Within r²SCAN, a pair made of a H interstitial and substitutional Mg on the In site (H$_{i}$–Mg$_{In}$) in indium phosphide (charge 0, C3v symmetry, atom: the defect's H, with 1 P and 1 Mg as neighbours) (remark: the cell may be too small) is found to have a maximum eigenvalue of the atom's 3×3 on-site Hessian block (all other atoms frozen) of 22.0 eV/Å², a middle eigenvalue of the on-site force-constant matrix with all other atoms held fixed of 0.47 eV/Å², a smallest eigenvalue of the on-site force-constant matrix with all other atoms held fixed of 0.45 eV/Å² and a decrease in harmonic zero-point energy on replacing hydrogen with deuterium of 56 meV. Within LAK on r2SCAN geometries, a Zn atom (bonded to 3 O; to 4 O without the defect; 2.55 Å from the defect) at an O vacancy holding one H (charge +1; as H on metal; the missing O was bonded to 1 Ga and 3 Zn; nearest metals Ga at 1.9 Å, Zn at 2.0 Å, Zn at 2.5 Å, Zn at 2.6 Å and Zn at 3.5 Å) in amorphous GaZnO_x (Ga/Zn = 1/2) (remark: such values missed their lab check; a learned potential made the glass) is found to have a ⁶⁷Zn quadrupole coupling C_Q (eQV_zz/h) of 50.6 MHz.